Simulation summary

Compound & System & Method & Remark & Smallest bond length d(Ga–O) [angstrom] & Largest bond length d(Ga–O) [angstrom] & Length of the Ga-O bond to the adsorbed species [angstrom] \\
\hline
bare a-InGaZnO$_{4}$ & surface Ga atom (bonded to 3 O, and to O of the adsorbate; 2.0 Å below the adsorbate-free surface's top heavy atom) beside intact adsorbed hexafluoroacetylacetone (enol), θ = 0.86 nm⁻² & r2SCAN+rVV10 & one small patch, and a learned potential made the glass; at best metastable, as a reacted form is lower; a bond of the surface opens & 1.79 & 1.86 & 1.90 \\